First-principles data

According to binary-encounter-Bethe (BEB) theory on G0W0 levels//ωB97X-D3(BJ), gaseous SnClI3 (name: chlorotriiodotin) (remark: not checked against measurements) has an ionization rate constant Kiz for Maxwellian electrons at Te = 2 eV of 9.8e-16 m³/s, an ionization rate constant Kiz for Maxwellian electrons at Te = 3 eV of 7.6e-15 m³/s, an ionization rate constant Kiz for Maxwellian electrons at Te = 5 eV of 4.5e-14 m³/s and an ionization rate constant Kiz for Maxwellian electrons at Te = 10 eV of 2e-13 m³/s.
According to r2SCAN+rVV10, the etch step (*Ge)(*Si)(*SiH)GeH + HF(g) → (*Ge)(*SiH)GeHF + *SiH (HF breaking the Ge-Si back bond) on Si0.5Ge0.5(100)-(2×1):H (one H per dimer atom) (at the Ge initially bonded to H (1.54 Å), Si (2.40 Å), Si (2.46 Å) and Ge (2.44 Å), breaking its 2.40 Å bond, 1.22 nm² cell) (remark: not checked against measurements; one random arrangement of the alloy) has an adsorption energy ΔE_ads of the unreacted species (more negative = more strongly bound) of -0.24 eV and a ΔE_rxn from isolated reactants to product of 0.24 eV.